Q: What does PBEsol ΔSCF on HSE06 geometries give for an Al atom (bonded to 1 H at 1.62 Å and 3 O at 1.73 to 1.82 Å; bonded to the added H; 4.6 Å into the amorphous Al2O3 from the interface) at interstitial H (charge -1; 5.4 Å into the amorphous Al2O3 from the interface) in a stack of non-crystalline Al2O3 layer over a non-crystalline SiO2 underlayer (remark: atoms' shifts narrowly missed their lab check; one small model of the interface; includes a wider rearrangement of the stack; atoms move off their sites; the frozen core made Al's shifts 12% off in test molecules)?
A: The Al 2p binding energy shift relative to the average inside the defect-free amorphous Al2O3 is -0.87 eV, the ΔE_init(Al 2p) relative to the mean binding energy inside defect-free a-Al2O3 is -0.74 eV and the final-state contribution to the Al 2p core-level shift relative to the mean line inside defect-free amorphous Al2O3 is -0.13 eV.

Q: What does r²SCAN ΔSCF on HSE06 geometries give for an Al atom (bonded to 4 O at 1.75 to 1.77 Å; 1.9 Å into the amorphous Al2O3 from the interface) in a stack of Al2O3 on In-terminated InAs(001) (remark: atoms' shifts narrowly missed their lab check; one small model of the interface; the frozen core made Al's shifts 12% off in test molecules)?
A: The Al 2p BE shift (reference: mean peak position inside the amorphous Al2O3 film) is -0.75 eV.

Task: estimate the r²SCAN ΔSCF result for Ge on Al's site next to interstitial O in α-Al2O3 in R-3c (charge -1, atom: Al with 7 O at 1.85 to 2.20 Å, 2.1 Å from the defect) (remark: such values missed their lab check, which had only other elements).
Answer: Al 2p BE shift vs. pristine crystal -0.08 eV, Al 2p BE shift due to initial-state effects, relative to the perfect lattice -0.02 eV and final-state contribution to the Al 2p core-level shift relative to the perfect crystal -0.06 eV

Task: estimate the r²SCAN ΔSCF result for Sn at the Al position in aluminum nitride (AlN) (charge -1, atom: Al with 5 N at 1.95 to 2.04 Å, 4.7 Å from the defect) (remark: such values missed their lab check, which had only other elements).
Answer: Al 2p BE shift vs. pristine crystal -0.71 eV, Al 2p BE shift due to initial-state effects, relative to the perfect lattice -0.58 eV and final-state contribution to the Al 2p core-level shift relative to the perfect crystal -0.13 eV

Task: estimate the r²SCAN ΔSCF on HSE06 geometries result for an Al atom (bonded to 3 O at 1.75 to 1.83 Å and 1 Al at 2.54 Å; 1.5 Å from the defect's centre; 3.1 Å into the amorphous Al2O3 from the interface at the N face (000-1) of Al0.25Ga0.75N) at an O vacancy (charge 0; 2.9 Å into the amorphous Al2O3 from the interface at the N face (000-1) of Al0.25Ga0.75N) in a stack of (0001) Al0.25Ga0.75N capped with Al2O3 (remark: atoms' shifts narrowly missed their lab check; one small model of the interface; the glass has partly ordered; the frozen core made Al's shifts 12% off in test molecules; includes this model's interface dipole).
Answer: Al 2p BE shift (reference: mean line position inside defect-free Al0.25Ga0.75N) 0.15 eV

Task: estimate the r²SCAN ΔSCF result for Al on Si's site next to interstitial Li in diamond cubic Si in Fd-3m (charge 0, atom: Al with 4 Si at 2.37 to 2.47 Å and 1 Li at 2.44 Å, part of the defect) (remark: such values missed their lab check, which had only other elements; one k-point can split like atoms by about 0.3 eV).
Answer: Al 2p XPS chemical shift vs. Al on the Si site (q = -1) 0.56 eV, initial-state contribution to the Al 2p core-level shift relative to substitutional Al on the Si site in charge state -1 0.56 eV and final-state contribution to the Al 2p core-level shift relative to Al on the Si site in charge state -1 0.00 eV

Q: What does HSE06 ΔSCF give for an Al atom (bonded to 4 O at 1.74 to 1.85 Å; 2.1 Å from the defect's centre; 4.1 Å into the amorphous Al2O3 from the interface at the Ga face (0001) of GaN) at an O vacancy (charge +2; 3.6 Å into the amorphous Al2O3 from the interface at the Ga face (0001) of GaN) in a stack of (0001) GaN capped with Al2O3 (remark: atoms' shifts narrowly missed their lab check; one small model of the interface; the glass has partly ordered; includes a wider rearrangement of the stack; the frozen core made Al's shifts 12% off in test molecules)?
A: The Al 2p binding energy shift relative to the average inside the defect-free amorphous Al2O3 is 1.32 eV.

Task: estimate the PBEsol ΔSCF on HSE06 geometries result for an Al atom (bonded to 6 O at 1.91 to 2.01 Å; 1.0 Å into the amorphous Al2O3 from the interface) in a stack of orthorhombic HfO2(100) on amorphous Al2O3 (remark: atoms' shifts narrowly missed their lab check; one small model of the interface; the frozen core made Al's shifts 12% off in test molecules).
Answer: Al 2p BE shift (reference: mean peak position inside the amorphous Al2O3 film) 0.24 eV, initial-state contribution to the Al 2p core-level shift relative to the mean line inside the amorphous Al2O3 0.52 eV and ΔBE(Al 2p) from final-state screening (vs. a-Al2O3 interior average) -0.28 eV

Task: estimate the PBEsol ΔSCF on HSE06 geometries result for an Al atom (bonded to 4 O at 1.75 to 1.96 Å and 1 As at 2.53 Å; 1.7 Å into the amorphous Al2O3 from the interface) in a stack of (110) In0.5Ga0.5As capped with Al2O3 (remark: atoms' shifts narrowly missed their lab check; one small model of the interface; the alloy is an ordered stand-in; the frozen core made Al's shifts 12% off in test molecules).
Answer: Al 2p BE shift (reference: mean peak position inside the amorphous Al2O3 film) -0.77 eV, initial-state contribution to the Al 2p core-level shift relative to the mean line inside the amorphous Al2O3 0.06 eV and ΔBE(Al 2p) from final-state screening (vs. a-Al2O3 interior average) -0.83 eV

Task: estimate the r²SCAN ΔSCF on HSE06 geometries result for an Al atom (bonded to 3 O at 1.72 to 1.77 Å and 1 F at 1.84 Å; bonded to the added F; 0.4 Å into the amorphous InGaZn4O7 from the interface) at an O vacancy with added 2 F (charge 0; 0.9 Å into the amorphous Al2O3 from the interface) in a stack of non-crystalline Al2O3 layer over a non-crystalline InGaZn4O7 underlayer (remark: atoms' shifts narrowly missed their lab check; one small model of the interface; the frozen core made Al's shifts 12% off in test molecules; includes this model's interface dipole).
Answer: Al 2p binding energy shift relative to the average inside the defect-free amorphous Al2O3 0.57 eV

Task: estimate the LAK ΔSCF on r²SCAN geometries result for an Al atom (bonded to 4 O at 1.76 to 1.87 Å; bonded to the added O; 3.2 Å into the amorphous Al2O3 from the electrode's outer plane) at interstitial O (2.1 Å into the amorphous Al2O3 from the electrode's outer plane) in a stack of TiN(001)/a-Al2O3/TiN(001) stack with 5.2 extra O atoms per nm² (remark: atoms' shifts narrowly missed their lab check; one small model of the interface; the stack has a lower, rebuilt form; includes a wider rearrangement of the stack; atoms move off their sites; the frozen core made Al's shifts 12% off in test molecules).
Answer: Al 2p chemical shift relative to the same atom in the absence of the defect 0.36 eV

Task: estimate the r²SCAN ΔSCF result for Al on Si's site next to C on N's site in β-Si3N4 in P63/m (charge 0, on the N site with 3 Si at 1.73 Å, atom: Al with 3 N at 1.82 Å and 1 C at 1.98 Å, part of the defect) (remark: such values missed their lab check, which had only other elements).
Answer: Al 2p XPS chemical shift vs. Al on the Si site (q = -1) 0.31 eV, initial-state contribution to the Al 2p core-level shift relative to substitutional Al on the Si site in charge state -1 0.43 eV and final-state contribution to the Al 2p core-level shift relative to Al on the Si site in charge state -1 -0.12 eV

Task: estimate the HSE06 ΔSCF result for an Al atom (bonded to 6 O at 1.74 to 2.10 Å; 5.6 Å into the amorphous Al2O3 from the interface) in a stack of Al2O3 on Ga-terminated GaSb(001) (remark: atoms' shifts narrowly missed their lab check; one small model of the interface; the frozen core made Al's shifts 12% off in test molecules).
Answer: Al 2p BE shift (reference: mean peak position inside the amorphous Al2O3 film) 0.29 eV

Q: What does PBEsol ΔSCF on r²SCAN geometries give for the complex formed by Al at the Zn position and Na at the Zn position in zinc oxide (ZnO) (charge 0, atom: Al with 4 O at 1.75 to 1.80 Å, part of the defect) (remark: such values missed their lab check, which had only other elements)?
A: The Al 2p XPS chemical shift vs. Al on the Zn site (q = +1) is -0.53 eV.

Q: What does HSE06 ΔSCF give for an Al atom (bonded to 4 As at 2.45 Å; 6.4 Å into the Al0.25Ga0.75As from the interface) in a stack of pseudomorphic Al0.25Ga0.75As/GaAs(001) (remark: atoms' shifts narrowly missed their lab check; one small model of the interface; the alloy is an ordered stand-in; the frozen core made Al's shifts 12% off in test molecules)?
A: The Al 2p core-level shift with respect to the mean binding energy in the Al0.25Ga0.75As interior is 0.00 eV.

Task: estimate the PBEsol ΔSCF on HSE06 geometries result for an Al atom (bonded to 3 O at 1.72 to 1.77 Å and 1 N at 1.87 Å; bonded to the added N; 0.5 Å into the amorphous Al2O3 from the interface) at an O vacancy with added NH (charge +2; 1.4 Å into the amorphous InGaZnO4 from the interface) in a stack of non-crystalline Al2O3 layer over a non-crystalline InGaZnO4 underlayer (remark: atoms' shifts narrowly missed their lab check; one small model of the interface; includes a wider rearrangement of the stack; the passivant doesn't stay bonded at the defect; the frozen core made Al's shifts 12% off in test molecules).
Answer: Al 2p binding energy shift relative to the average inside the defect-free amorphous Al2O3 0.35 eV, ΔE_init(Al 2p) relative to the mean binding energy inside defect-free a-Al2O3 0.53 eV and final-state contribution to the Al 2p core-level shift relative to the mean line inside defect-free amorphous Al2O3 -0.18 eV

Q: What does PBEsol ΔSCF on HSE06 geometries give for an Al atom (bonded to 5 O at 1.75 to 2.07 Å; 2.2 Å from the defect's centre; 2.9 Å into the amorphous Al2O3 from the interface) at an O vacancy (charge +2; 5.2 Å into the amorphous Al2O3 from the interface) in a stack of non-crystalline Al2O3 layer over a non-crystalline InGa3Zn2O8 underlayer (remark: atoms' shifts narrowly missed their lab check; one small model of the interface; the frozen core made Al's shifts 12% off in test molecules)?
A: The Al 2p binding energy shift relative to the average inside the defect-free amorphous Al2O3 is 1.13 eV, the ΔE_init(Al 2p) relative to the mean binding energy inside defect-free a-Al2O3 is 1.17 eV and the final-state contribution to the Al 2p core-level shift relative to the mean line inside defect-free amorphous Al2O3 is -0.04 eV.

Q: What does HSE06 ΔSCF give for an Al atom (bonded to 5 O at 1.82 to 2.06 Å; 2.3 Å from the defect's centre; 5.5 Å into the amorphous Al2O3 from the interface) at an O vacancy (charge +2; 4.2 Å into the amorphous Al2O3 from the interface) in a stack of non-crystalline Al2O3 layer over a non-crystalline In3GaZn2O8 underlayer (remark: atoms' shifts narrowly missed their lab check; one small model of the interface; includes a wider rearrangement of the stack; the frozen core made Al's shifts 12% off in test molecules)?
A: The Al 2p binding energy shift relative to the average inside the defect-free amorphous Al2O3 is 0.95 eV.

Q: What does r²SCAN ΔSCF on HSE06 geometries give for an Al atom (bonded to 5 O at 1.80 to 2.03 Å; 1.0 Å into the amorphous Al2O3 from the interface) in a stack of amorphous-Al2O3/ZnO(11-20) stack (remark: atoms' shifts narrowly missed their lab check; one small model of the interface; the frozen core made Al's shifts 12% off in test molecules)?
A: The Al 2p BE shift (reference: mean peak position inside the amorphous Al2O3 film) is -0.29 eV.

Q: What does r²SCAN ΔSCF give for the complex formed by Al at the Hf position and Al at the Hf position in HZO (HfZrO4) in Pc (polar orthorhombic phase, Hf and Zr in alternate (001) planes, charge -2, atom: Al with 6 O at 1.89 to 2.17 Å, part of the defect) (remark: such values missed their lab check, which had only other elements)?
A: The Al 2p XPS chemical shift vs. Al on the Hf site (q = -1) is -0.29 eV, the initial-state contribution to the Al 2p core-level shift relative to substitutional Al on the Hf site in charge state -1 is -0.31 eV and the final-state contribution to the Al 2p core-level shift relative to Al on the Hf site in charge state -1 is 0.02 eV.

Q: What does PBEsol ΔSCF on HSE06 geometries give for an Al atom (bonded to 5 O at 1.80 to 1.96 Å; 3.9 Å into the amorphous Al2O3 from the interface) in a stack of Al2O3 layer on the (001) surface of silicon (remark: atoms' shifts narrowly missed their lab check; one small model of the interface; the frozen core made Al's shifts 12% off in test molecules)?
A: The Al 2p BE shift (reference: mean peak position inside the amorphous Al2O3 film) is -0.20 eV, the initial-state contribution to the Al 2p core-level shift relative to the mean line inside the amorphous Al2O3 is -0.13 eV and the ΔBE(Al 2p) from final-state screening (vs. a-Al2O3 interior average) is -0.07 eV.

Q: What does HSE06 ΔSCF on r²SCAN geometries give for the complex formed by Al at the Si position and H in an interstitial position in sinoite (disilicon dinitride oxide) (charge 0, atom: Al with 1 O at 1.70 Å and 3 N at 1.80 to 1.96 Å, part of the defect) (remark: such values missed their lab check, which had only other elements)?
A: The Al 2p XPS chemical shift vs. Al on the Si site (q = -1) is 1.26 eV.

Q: What does HSE06 ΔSCF on r²SCAN geometries give for interstitial H in rhombohedral LaAlO3 in R-3c (charge -1, atom: Al with 6 O at 1.90 to 1.91 Å, 4.7 Å from the defect) (remark: such values missed their lab check, which had only other elements)?
A: The Al 2p BE shift vs. pristine crystal is -0.07 eV.

Task: estimate the PBEsol ΔSCF on HSE06 geometries result for an Al atom (bonded to 5 O at 1.78 to 1.97 Å; 1.7 Å from the defect's centre; 3.0 Å into the amorphous Al2O3 from the interface) at an O vacancy (charge +2; 3.1 Å into the amorphous Al2O3 from the interface) in a stack of non-crystalline ZrO2 layer over a non-crystalline Al2O3 underlayer (remark: atoms' shifts narrowly missed their lab check; one small model of the interface; includes a wider rearrangement of the stack; atoms move off their sites; the defect has rebonded away from its first site; the frozen core made Al's shifts 12% off in test molecules).
Answer: Al 2p binding energy shift relative to the average inside the defect-free amorphous Al2O3 0.89 eV, ΔE_init(Al 2p) relative to the mean binding energy inside defect-free a-Al2O3 1.05 eV and final-state contribution to the Al 2p core-level shift relative to the mean line inside defect-free amorphous Al2O3 -0.16 eV

Q: What does r²SCAN ΔSCF on HSE06 geometries give for an Al atom (bonded to 4 O at 1.75 to 1.80 Å; 2.3 Å into the amorphous Al2O3 from the interface) in a stack of Al2O3 on the As-terminated GaAs(001) surface (remark: atoms' shifts narrowly missed their lab check; one small model of the interface; the frozen core made Al's shifts 12% off in test molecules)?
A: The Al 2p BE shift (reference: mean peak position inside the amorphous Al2O3 film) is 0.10 eV.

Task: estimate the r²SCAN ΔSCF result for H in an interstitial position in aluminum arsenide (AlAs) (charge -1, atom: Al with 1 H at 1.86 Å and 4 As at 2.44 to 2.70 Å, 1.9 Å from the defect) (remark: such values missed their lab check, which had only other elements).
Answer: Al 2p BE shift vs. pristine crystal -0.44 eV, Al 2p BE shift due to initial-state effects, relative to the perfect lattice -0.45 eV and final-state contribution to the Al 2p core-level shift relative to the perfect crystal 0.01 eV

Task: estimate the PBEsol ΔSCF on HSE06 geometries result for an Al atom (bonded to 5 O at 1.77 to 2.10 Å; 2.0 Å into the amorphous Al2O3 from the interface) in a stack of Al2O3 layer on the (001) surface of germanium (remark: atoms' shifts narrowly missed their lab check; one small model of the interface; the frozen core made Al's shifts 12% off in test molecules).
Answer: Al 2p BE shift (reference: mean peak position inside the amorphous Al2O3 film) -0.04 eV, initial-state contribution to the Al 2p core-level shift relative to the mean line inside the amorphous Al2O3 0.20 eV and ΔBE(Al 2p) from final-state screening (vs. a-Al2O3 interior average) -0.24 eV

Task: estimate the HSE06 ΔSCF result for an Al atom (bonded to 3 O at 1.80 to 1.88 Å and 1 C at 1.99 Å; 3.1 Å from the defect's centre; 0.9 Å into the amorphous Al2O3 from the interface at the C face (000-1) of 4H-SiC) at a C dangling bond (backed by three Si) (charge 0; spin moment 1 μB; 1.1 Å into the 4H-SiC from the interface at the C face (000-1) of 4H-SiC) in a stack of 4H-SiC(0001)/Al2O3 interface structure (remark: atoms' shifts narrowly missed their lab check; one small model of the interface; the mean of any spin-split line; the frozen core made Al's shifts 12% off in test molecules).
Answer: Al 2p binding energy shift relative to the average inside the defect-free amorphous Al2O3 -0.40 eV

Q: What does r²SCAN ΔSCF give for the complex formed by Al at the Zr position and N at the O position in monoclinic zirconium dioxide (charge +2, on the O site with 3 Zr at 2.05 to 2.16 Å, atom: Al with 4 O at 1.82 to 1.91 Å and 1 N at 1.90 Å, part of the defect) (remark: such values missed their lab check, which had only other elements)?
A: The Al 2p XPS chemical shift vs. Al on the Zr site (q = -1) is -0.02 eV, the initial-state contribution to the Al 2p core-level shift relative to substitutional Al on the Zr site in charge state -1 is 0.00 eV and the final-state contribution to the Al 2p core-level shift relative to Al on the Zr site in charge state -1 is -0.02 eV.

Q: What does HSE06 ΔSCF give for an Al atom (bonded to 3 N at 1.92 to 1.93 Å; 0.0 Å from the defect's centre; 0.7 Å into the Al0.25Ga0.75N from the interface at the metal face (0001) of Al0.25Ga0.75N) at an Al dangling bond (backed by three N) (charge 0; spin moment 1 μB; 0.7 Å into the Al0.25Ga0.75N from the interface at the metal face (0001) of Al0.25Ga0.75N) in a stack of Si3N4/Al0.25Ga0.75N structure with polar interfaces (remark: atoms' shifts narrowly missed their lab check; one small model of the interface; the mean of any spin-split line; the frozen core made Al's shifts 12% off in test molecules)?
A: The Al 2p BE shift (reference: mean line position inside defect-free Al0.25Ga0.75N) is -0.15 eV.

Task: estimate the PBEsol ΔSCF on HSE06 geometries result for an Al atom (bonded to 4 O at 1.76 to 1.83 Å; 3.3 Å from the defect's centre; 3.8 Å into the amorphous Al2O3 from the interface) at interstitial H (charge +1; 1.5 Å into the amorphous Al2O3 from the interface) in a stack of layer of (100)-oriented o-Hf0.5Zr0.5O2 with an amorphous Al2O3 underlayer (remark: atoms' shifts narrowly missed their lab check; one small model of the interface; the alloy is an ordered stand-in; the frozen core made Al's shifts 12% off in test molecules).
Answer: Al 2p chemical shift relative to the same atom in the absence of the defect 0.20 eV, Al 2p chemical shift due to initial-state effects, relative to the same atom in the defect-free system 0.20 eV and final-state contribution to the Al 2p core-level shift relative to the same atom without the defect 0.00 eV

Q: What does PBEsol ΔSCF on r²SCAN geometries give for an Al atom (bonded to 1 O at 1.83 Å and 8 Ti at 2.67 to 3.16 Å; bonded to the added O; 4.1 Å into the electrode from the electrode's outer plane) at interstitial O (4.1 Å into the electrode from the electrode's outer plane) in a stack of Ti3AlC–monoclinic HfO2–Ti3AlC junction with all three layers (001)-oriented (remark: atoms' shifts narrowly missed their lab check; one small model of the interface; the stack's own moments are left out; the frozen core made Al's shifts 12% off in test molecules)?
A: The Al 2p chemical shift relative to the same atom in the absence of the defect is 0.51 eV, the Al 2p chemical shift due to initial-state effects, relative to the same atom in the defect-free system is 0.41 eV and the final-state contribution to the Al 2p core-level shift relative to the same atom without the defect is 0.10 eV.